| Formula | Symmetry | System | Functional | Result |
|---|---|---|---|---|
| CrAu5 | C2/m | - | DFT (LDA) | magnetic moment 0.0 μB/atom |
| Sn3GeTe4 | P2/c | -1.5% [001] uniaxial strain | MACE-MPA-0 (machine-learned potential) | E_strained − E_unstrained 0.847 meV atom⁻¹; σ_uniaxial (tensile > 0) -0.567 GPa |